DFT results

r2SCAN + T-matrix and Boltzmann transport gives Al on Sn's site in rutile SnO2 [P42/mnm] (neutral, 1 unpaired electron, averaged over directions) (remark: this method missed its lab check; leaves out scattering by the defect's spin or reorientation; sensitive to a small gap between the defect's levels) a threshold defect concentration (lowering the lattice thermal conductivity at 300 K by 10%) of 2e+19 cm⁻³ and a threshold defect concentration (lowering the lattice thermal conductivity at 300 K by 50%) of 2.7e+20 cm⁻³.